Computed values

## gas-phase dissociative ionization e⁻ + TaCl(OMe) → Ta(OMe) + Cl⁺ + 2 e⁻
CCSD(T)//ωB97X-D3(BJ) results
remark: not checked against measurements; a ground state's spin is unsure; spin-contaminated
thermochemical threshold energy at 0 K: 18.20 eV